crystal	symmetry	case	functional	remark	result
Bi2 Cs2 Pd1	Cmcm	-	HSE06	-	formation energy -0.5 eV per atom
Ir1 Mn1	P4/mmm	(001) in-plane biaxial strain of +1.5%	LDA	-	density of states within about 0.4 eV of the Fermi level 0.985 states/eV per atom; largest spin moment on one atom 1.722 μB; magnetocrystalline anisotropy (positive for an easy axis) 0.324 meV/atom; magnetocrystalline anisotropy per volume (positive for an easy axis) 4.165 MJ/m³; orbital moment of the most magnetic element 0.045 μB; energy relative to the unstrained cell 8.800 meV/atom
La1 O6 Sc2 Ti1	R3	-	MACE-MPA-0 (machine-learned potential)	-	bulk modulus 134 GPa
Ge1 Mn1 Rh1 Zr1	F-43m	-	MS2	-	calculated band gap 0.5 eV
C6H2I4	P21/c	-	LDA	doubtful: it includes the strain energy of another functional's geometry	formation energy 0.1 eV per atom
Al2PAs	Pmn21	+1.2% uniaxial strain along [010]	OFR2	-	hole mass (harmonic mean over directions) 0.393 m_e
C2 Cu2 N2 S1 Se1	Pm	-	PET-MAD-S 1.6 (machine-learned potential)	-	shear modulus (Hill average) 16.01 GPa; Young's modulus (Hill average) 43.34 GPa; Poisson's ratio (Hill average) 0.353; longitudinal speed of sound in a polycrystal 4.604 km/s; transverse speed of sound in a polycrystal 2.194 km/s; elastic Debye temperature 279.8 K
Mo4Ru2NiAl9	P4mm	-	r²SCAN	-	formation energy -0.2 eV per atom
Ag2 Cu3 Pt2	R3m	-	r²SCAN	-	volume 14 Å³ per atom
quaternary Heusler MnFeCoGa	F-43m	-0.75% biaxial strain in the (001) plane	r²SCAN	-	density of states within about 0.2 eV of the Fermi level 0.868 states/eV per atom; mean Fermi velocity 2.908 10⁵ m/s; spin polarisation near the Fermi level -50.23 %; largest spin moment on one atom 3.189 μB; mean in-plane stress, positive in tension 3.527 GPa
Li1 Mn1 O1 P1	Pmma	-	GGA-PBEsol	-	volume 13 Å³ per atom
Co2 Si1 Sn1 Zn2	Amm2	-	MACE-MPA-0 (machine-learned potential)	-	lowest optical phonon at the zone centre (negative if imaginary) 58.67 cm⁻¹
Sn1 Zn3	Pm-3m	fixed SnNi3 cell	HSE06	-	density of states within about 0.2 eV of the Fermi level 0.192 states/eV per atom; mean Fermi velocity 19.60 10⁵ m/s
Pt1 Sn1 U1	P-62m	+1.5% [1-100] uniaxial strain	AM05+SOC	-	magnetic moment 0.7 μB per atom
Ga1 Ge1 K1 O4	C2	-	LDA	doubtful: it includes the strain energy of another functional's geometry	formation energy -2.0 eV per atom
AgCdCO3H	P-6m2	-	r²SCAN	-	formation energy -0.8 eV per atom
S2 Ti1 V1	P312	-	r²SCAN	-	volume 14 Å³ per atom
Bi2 Cd1 K2 Rb2	R-3m	(10-10) in-plane biaxial strain of +1%	HSE06	-	calculated smallest direct gap 0.894 eV
Mn5 Rh1	Amm2	-	SevenNet-0 (machine-learned potential)	-	formation energy 0.0 eV per atom
Fe2 P2 U1	P4/nmm	-	GGA-PBEsol	-	shear modulus (Hill average) 102.5 GPa; Young's modulus (Hill average) 267.9 GPa; elastic constant C11 351.9 GPa; elastic constant C12 152.2 GPa; elastic constant C13 172.6 GPa; elastic constant C33 387.4 GPa
Ti3Si5C8	P3m1	-2% biaxial strain in the (11-20) plane	HSE06	-	lattice constant a 3.124 Å; lattice constant c 20.40 Å; density 3.603 g/cm³; mean distance to the nearest neighbour 1.883 Å; shortest distance from Si to its first shell of neighbours 1.837 Å; longest distance from Si to its first shell of neighbours 1.918 Å
F4 Nb3 O8 V1	Pmm2	-	evGW0@r²SCAN	-	calculated band gap 3.7 eV
C1 Ga1 V3	Cmcm	-	r²SCAN	-	lattice constant a 2.975 Å; lattice constant b 10.17 Å; lattice constant c 7.943 Å; density 6.481 g/cm³; mean distance to the nearest neighbour 2.123 Å; shortest distance from C to its first shell of neighbours 2.007 Å
cadmium tin diarsenide (CdSnAs2)	Ama2	-	r²SCAN	-	density of states within about 0.4 eV of the Fermi level 0.103 states/eV per atom